r²SCAN gives Ba2LaLuGa2O8 [P21] a shear modulus of 52 GPa and an E-modulus of 132 GPa. r2SCAN with the coupling to phonons predicts that In2GaS4 [Fd-3m] (spin-orbit: if heavy) has a Sommerfeld coefficient γ (r2SCAN, SOC-corrected where applicable) of 7.32 mJ/(mol K²). r²SCAN gives CdIn [I41md] a minimum plasma frequency over all directions of 7.02 eV, a maximum directional plasma frequency ω_p,max of 7.59 eV, an ω_p,a of 7.59 eV, a plasma energy along the b direction of 7.59 eV, a c-axis plasma energy ħω_p of 7.02 eV and an rms Fermi velocity of 12.77 10⁵ m/s. HSE06+D3 gives Si6Sb3As [Pm] a V/N of 23.6 Å^3/atom. r²SCAN predicts that Y4AsTe3 [Pm-3m] has a photon-energy span of the optically clear window above the lowest-lying plasmon mode of 0.00 eV, a photon-energy span of the hyperbolic band of 0.00 eV, a chroma C* of 11, a perceptual lightness L* of 50, a colour coordinate a* of -3 and a b* value of -11. r²SCAN gives Mg2Al3Si5 [P4/mmm] a ratio of the second-largest to the largest principal plasma energy of 1, a solar absorptance of a flat surface of 16 %, a T_vis (daylight, 10 nm thick film) of 13 %, a plasmonic quality factor −ε_1/ε_2 at 250 nm of 4.46, a R at 250 nm of 89 % and a 250 nm reflectivity contrast between light polarizations of 4 points. r²SCAN gives the (211) facet of MgAs2 [I4122] (remark: may be polar) a surface energy per unit area of 0.66 J/m^2. r²SCAN gives MgTa3N4 [P63/mmc] an rms Fermi velocity of 3.20 10⁵ m/s, an ω_p,a of 3.56 eV, a plasma energy along the b direction of 3.56 eV and a c-axis plasma energy ħω_p of 2.13 eV. full matrix elements in PBEsol, on HSE06's bands predicts that CdBeS2 [I-42d] (carriers: holes) has a full-matrix-element hole mobility of 36 cm²/(V s). isotropic Eliashberg theory in r2SCAN gives InNb6N3 [P63/mmc] (spin-orbit: if heavy) a superconducting critical temperature T_c from the isotropic Eliashberg equations of 9.8 K. HSE06 predicts that Ca3YCoHf6Ti5O28 [P1] has a calculated energy gap of 4.03 eV. HSE06+D3 predicts that (SF3)(BF4) [P-4] has a calculated energy gap of 7.77 eV. HSE06 gives Al4SnSb2Se [I-42m] a calculated direct band gap of 1.55 eV. an independent-particle absorption spectrum (r2SCAN+rVV10, shifted to HSE06's gap) predicts that TiP2O7 [Pc] (gap: HSE06, wavelength: 589, thickness: 500) has a calculated blueshift of the optical absorption onset from the electronic band gap of 0.20 eV, a n at 589 nm of 1.71 and a refractive-index anisotropy at 589 nm of 0.166. r²SCAN gives SrZnOS [P63mc] a total magnetic moment per atom of 0.00 μB per atom. r²SCAN gives Nb2VGe2 [P4/mbm] a total magnetic moment per atom of 0.18 μB per atom.